an isolated pair of neutral F and Y atoms, lowest electronic state found, head-on collision, by centre-of-mass energy; scalar-relativistic PBE0 (remark: not checked against measurements); apsis of the collision at 1000 eV: 0.4466 Å; apsis of the collision at 3000 eV: 0.2917 Å
isolated neutral B–Ne atom pair, classical trajectories on the repulsive branch of the lowest potential curve found, at the stated c.m. energy; scalar-relativistic Hartree-Fock (remark: not checked against measurements); diffusion cross section at 100 eV: 1.28 Å²; diffusion cross section at 300 eV: 0.673 Å²; diffusion cross section at 1000 eV: 0.246 Å²; diffusion cross section at 3000 eV: 0.0793 Å²
elementary step SiH₃SiH* → SiH₃* + SiH* on the Ru/Si-terminated (110) surface of RuSi in the CsCl structure type; RPBE//rev-vdW-DF2 (remark: a bond is so stretched that an adsorbate may be little more than its pieces); activation energy from the adsorbed reactant: 0.62 eV
amorphous SiO₂ with 4.1 OH/nm², methoxo(methyl)bis(methylcyclopentadienyl)hafnium adsorbed on a full inhibitor layer of bis(dimethylamino)dimethylsilane (bound by SiMe2(NMe2)2 + H* → SiC4H12N* + C2H7N; 2.1 per nm²), less one molecule per cell,, 1.45 nm² surface unit cell; rev-vdW-DF2//r²SCAN+rVV10 (remark: not checked against measurements; one patch of a glass that a learned potential made; the reference layer relaxed to a lower form; the slab has a lower form); ΔE_ads for the molecularly adsorbed state (negative = stable): -0.86 eV
4H-SiC in P63mc, Ga migration by the vacancy mechanism, path: the lowest for long-range travel within one plane, on Si's site, paired with a vacancy of Si, charge -1; HSE (remark: a rival form or path lies close; the pair may not be bound; the supercell may bias an open shell's anisotropy; not checked against measurements); lowest eigenvalue of the saddle-point elastic dipole tensor relative to the orientation-averaged ground state (positive for lattice expansion): 6.0 eV; ΔP2 (ΔP1 ≤ ΔP2 ≤ ΔP3), principal values of the saddle-point elastic dipole minus the orientation-averaged ground-state dipole, positive = expansive: 8.6 eV; largest eigenvalue of ΔPij = Pij(saddle) − ⟨Pij(ground state)⟩ averaged over orientations (positive for lattice expansion): 33.1 eV
isolated neutral Sc–Y atom pair, head-on impact, CM-frame energies, lowest electronic state obtained; scalar-relativistic PBE0 (remark: not checked against measurements); apsis of the collision at 1000 eV: 0.565 Å; apsis of the collision at 3000 eV: 0.3878 Å
hexagonal lanthanum(III) oxide in P3̄m1, trigonal, O–H defect pair (Oᵢ–Hᵢ), charge 0, spin 1/2, about Cs symmetry, nucleus: O with 1 H at 1.47 Å and 4 La at 2.30 to 3.02 Å, part of the defect, 2.02 Å from the atom with the most spin; r²SCAN on HSE06 geometries (remark: this charge is never the stable one; in a test radical the isotropic part was over 25% off the all-electron value); ¹⁷O hyperfine coupling (Axx + Ayy + Azz)/3: -121 MHz; ¹⁷O dipolar hyperfine coupling T (A∥ = a_iso + 2T): -69.8 MHz
short-circuited TiN(111)/Hf₀.₅Zr₀.₅O₂(001)/TiN(111) capacitor with a polar Pca2_1 film and Ti-terminated electrodes, 8 cation planes thick, ordered alloy, rock-salt TiN strained to fit the film, abrupt single-domain model, polarization counted from cubic fluorite, with 1 O removed for each outermost cation at its top interface, polarized toward the top interface, at the interface that the polarization points toward; r²SCAN+rVV10 (remark: not checked against measurements; the film reconstructed here); number of contacts per unit area between film Zr and electrode Ti atoms: 13.9 per nm²; minimum distance between Zr in the film and Ti in the electrode: 2.86 Å; average Zr(film)–Ti(electrode) contact distance: 3.23 Å; number of contacts per unit area between film Hf and electrode Ti atoms: 13.9 per nm²; minimum distance between Hf in the film and Ti in the electrode: 2.88 Å; average Hf(film)–Ti(electrode) contact distance: 3.27 Å
the gas-phase ion-pair formation e⁻ + GeH3(NiPr2) → GeH2(NiPr2)⁺ + H⁻ + e⁻; r²SCAN-D4//ωB97X-D3(BJ) (remark: not checked against measurements); thermodynamic energy threshold E_thr at 0 K: 8.74 eV
gaseous RuH2(CO)3⁻, doublet, anion of: tricarbonyldihydridoruthenium; ωB97X-D3(BJ); maximum Hirshfeld Nα − Nβ on one H atom: 0.04; min. Hirshfeld spin on one CO ligand: 0.10; maximum Hirshfeld spin population on a single CO ligand: 0.23
amorphous InGaZnO₄ with a low mass density of 5.24 g cm⁻³, In atom (bonded to 4 O; 3.73 Å from the defect) at an O vacancy holding one H (charge +1; as H on metal; the missing O was bonded to 1 In and 2 Zn; nearest metals In at 1.9 Å, Zn at 2.2 Å, Zn at 2.3 Å, Zn at 3.3 Å and In at 4.1 Å); LAK on r²SCAN geometries (remark: such values missed their lab check, which had only other elements; a learned potential made the glass; includes a lasting rearrangement of the glass); ¹¹⁵In quadrupolar coupling constant C_Q: -204 MHz
an extra Cu atom in hydrogenated amorphous silicon carbide (SiC:H) with 42% H, charge 0, mean over cells' lowest sites; r²SCAN (remark: the glass is a bond-switching model); total magnetic moment: 1 μB
gadolinium-doped wurtzite AlN (33.3% of cation sites), (0001) layer under equibiaxial strain of -2%, one Al₃₂Gd₁₆N₄₈ special quasi-random cell, domain-wall-free polarity inversion through the h-BN-like layered structure; GGA-PBEsol; Ps along c (ΔP/2): 118.2 μC/cm2
In ad-cluster of 3 atoms on Al(111), no chemical reaction with the support; RPBE (remark: the same calculation in r2SCAN+rVV10 missed its lab check); energy of the heaped or upright form less the flat-lying form: 0.63 eV
Mo (molybdenum), migration of the Au(Mo)–v(Mo) pair, path: the lowest for long-range travel; GGA-PBEsol; migration barrier: 1.39 eV
electron-impact fragmentation of IrO₂Cl gas into the cation IrOCl⁺ and the atomic anion O⁻; CCSD(T)//ωB97X-D3(BJ) (remark: not checked against measurements; some of this molecule's thresholds have a large triples correction); thermodynamic energy threshold E_thr at 0 K: 13.60 eV
monoclinic HfO2(001) on amorphous SiO2, interstitial Hf (charge 0; 1.1 Å into the amorphous SiO2 from the interface; nearest its centre are Hf at 0.0 Å, O at 2.0 Å and O at 2.0 Å) in a stack; PBEsol on HSE06 geometries (remark: atoms' shifts narrowly missed their lab check; one small model of the interface; includes a wider rearrangement of the stack; atoms move off their sites); change in O 1s binding energy on introducing the defect (initial-state model, single atom, lower in value of 2 kinds of site 2.0 Å from the defect centre): -0.66 eV; initial-state O 1s core-electron binding energy shift (ΔCEBE) induced by the defect on one atom lying 2.0 Å from its centre, the higher in value of 2 classes at that radius: -0.46 eV; change in O 1s binding energy on introducing the defect (initial-state model, single atom, lower in value of 2 kinds of site 2.1 Å from the defect centre): -0.75 eV; initial-state O 1s core-electron binding energy shift (ΔCEBE) induced by the defect on one atom lying 2.1 Å from its centre, the higher in value of 2 classes at that radius: -0.41 eV; change in O 1s binding energy on introducing the defect (initial-state model, single atom, lower in value of 2 kinds of site 2.2 Å from the defect centre): -0.59 eV; initial-state O 1s core-electron binding energy shift (ΔCEBE) induced by the defect on one atom lying 2.2 Å from its centre, the higher in value of 2 classes at that radius: 0.35 eV
adsorbate-free Cu(111), reaction W(CO)6 → W(CO)5* + CO* (dissociative adsorption), surface cell area 0.88 nm²; rev-vdW-DF2//r²SCAN+rVV10 (remark: r2SCAN+rVV10 missed its lab check on barriers; a barrierless path may exist); activation barrier relative to the adsorbed state: 0.03 eV; energy of the transition state above the separated reactants: 0.12 eV; reverse activation barrier Ea(rev): 1.28 eV; overall energy barrier (largest rise from any state to a later one): 0.12 eV
elementary step *SiI₃N(C(CH₃)(NCH₃))(CH₃) → *SiI₂N(C(CH₃)(NCH₃))(CH₃) + *I over IrSi(011) (Si-terminated, cell with b < a < c); harmonic transition-state theory on optB88-vdW//rev-vdW-DF2 (remark: the same calculation in rev-vdW-DF2 missed its lab check on barriers; a lower, chelated state may have been missed); log10 kf(200 °C) in s⁻¹: 11.8; log10 kf(300 °C) in s⁻¹: 11.9; log10 kf(400 °C) in s⁻¹: 12.0
isolated neutral Al–La atom pair, state: lowest found, energy reference: free atoms; scalar-relativistic ωB97M-V (remark: not checked against measurements); V(r = 1.2 Å): 68.85 eV; V(r = 1.3 Å): 47.30 eV; V(r = 1.4 Å): 31.91 eV; V(r = 1.5 Å): 21.23 eV; V(r = 1.6 Å): 13.91 eV; V(r = 1.8 Å): 5.562 eV
wz-Al₀.₇₅Sc₀.₂₅N with Si and compensating vacancies on 6.25% and 2.08% of the cation lattice sites, respectively, (0001) film, εxx = εyy = -3%, single SQS cell (Al₃₂Sc₁₂Si₃N₄₈); r²SCAN+rVV10 (remark: this method missed its lab check); kt^2: 6.1 %
adsorbate-free W(110), reaction MoCl4* → MoCl3* + Cl* (further dissociation; following MoCl5 → MoCl4* + Cl*; the grafted Mo is bonded to four W of the surface), surface cell area 1.13 nm²; r²SCAN+rVV10; Bader charge of reacting Mo (TS): 0.77 e; Bader charge of reacting Cl (TS): -0.63 e
hydroxyl-covered monoclinic HfO₂(1̄11) with OH densities of 2.3 nm⁻² (terminal) and 2.3 nm⁻² (bridging), C atom (in C6H15HfN2; bonded to 3 H and C; C-C 1.53 Å) of the adsorbed product of the step O-Hf(NEtMe)3* → O-Hf(NEtMe)(NMeCHMe)* + HNEtMe (earlier: Hf(NEtMe)4 binds at O-H and loses NEtMe as HNEtMe), 0.76 nm⁻² coverage; HSE06 ΔSCF on r²SCAN+rVV10 geometries (remark: not checked against measurements; the product may have lower forms); C 1s binding energy shift relative to C bonded to 3 H and one C in gas-phase Hf(NEtMe)4: 0.36 eV
clean RuAl(110) slab, C atom (in C5MoO5; bonded to O and Mo; one of 2 alike) of reacted Mo(CO)6 (split into C5MoO5 (on Al and Ru) and CO (on Al and Ru)), 1.00 nm⁻² coverage; r²SCAN+rVV10 (remark: other products may be lower); d(C–O): 1.14 Å; d(C–Mo): 2.07 Å; z coordinate relative to the highest non-hydrogen atom of the slab without adsorbate: 3.4 Å
gaseous Ir(OMe)2, name: dimethoxoiridium; ωB97M-V without VV10//ωB97X-D3(BJ) (remark: not checked against measurements; a ground state's spin is unsure); average static electronic dipole polarizability: 12.1 Å³
gas-phase reaction WCl5 → WCl4 + Cl; a collision-limit estimate on ωB97M(2)//PBE0-D3(BJ) (remark: not checked against measurements; spin-orbit coupling is treated only roughly); log10 of the upper-bound first-order rate constant (s⁻¹) in the high-pressure limit at 200 °C: -12.9; log10 of the upper-bound first-order rate constant (s⁻¹) in the high-pressure limit at 300 °C: -7.8; log10 of the upper-bound first-order rate constant (s⁻¹) in the high-pressure limit at 400 °C: -4.2
the aqueous cleavage of the Si-O bond of Si(NH2)(OH)2-OSiH3 (a cluster model of silicon oxynitride) by OH⁻, 3 further explicit waters, etchant at 1 mol/L, associative path; DLPNO-CCSD(T)/CBS//B3LYP-D4 plus ωB97M-V/SMD solvation (remark: this method missed its lab check; the change with temperature is unreliable); log₁₀(k_TST/s⁻¹) per bond (80 °C, [etchant] = 1 M): 5.1
AlMe3 adsorbed on bare ZrN(100), coverage 0.73 per nm², intact; r²SCAN+rVV10; net charge of the adsorbed species by Bader partitioning: -0.03 e; adsorption-induced work function change: 0.16 eV
otherwise H-terminated Si(001)-(2×1) with rebonded SB steps, reaction Si2H6(g) → SiH3* + SiH3* (dissociative adsorption; SiH3 goes to the Si atom and SiH3 to the Ge atom) at two neighbouring rebonded atoms at a step's foot (bare Si and bare Ge), surface cell area 4.73 nm²; transition-state theory on r²SCAN+rVV10 (remark: this method missed its lab check on barriers); decadic logarithm of the rate per available site in 1/s, from the gas phase over the barrier, at 1 Torr and 400 °C: 2.6; decadic logarithm of the rate per available site in 1/s, from the gas phase over the barrier, at 1 Torr and 600 °C: 2.5; decadic logarithm of the rate per available site in 1/s, from the gas phase over the barrier, at 1 Torr and 800 °C: 2.5; decadic logarithm of the rate per available site in 1/s, from the gas phase over the barrier, at 1 Torr and 1000 °C: 2.5; log10[k(400 °C)/s⁻¹], starting from the adsorbed state: 9.5; log10[k(600 °C)/s⁻¹], starting from the adsorbed state: 10.1
the gas-phase ion-pair formation e⁻ + MoO2(Me-amd) → MoO(Me-amd)⁺ + O⁻ + e⁻, Me-amd: N,N'-dimethylacetamidinato; r²SCAN-D4//ωB97X-D3(BJ) (remark: not checked against measurements); thermodynamic energy threshold E_thr at 0 K: 12.03 eV
wurtzite AlN with Si on 6.25% of the cation sites and compensating vacancies on 2.08% of the cation sites, (0001) film at +1% biaxial strain, one quasi-random Al44Si3N48 cell, single domain; GGA-PBEsol (remark: the same calculation in r2SCAN+rVV10 missed its lab check); d33,f (clamped film, out-of-plane): 5.71 pm/V
an isolated pair of neutral Al and Cs atoms, lowest electronic state found, relative to the separate atoms; scalar-relativistic r²SCAN (remark: not checked against measurements); V(r = 1.2 Å): 70.84 eV; V(r = 1.3 Å): 51.00 eV; V(r = 1.4 Å): 36.49 eV; V(r = 1.5 Å): 25.95 eV; V(r = 1.6 Å): 18.37 eV; V(r = 1.8 Å): 9.131 eV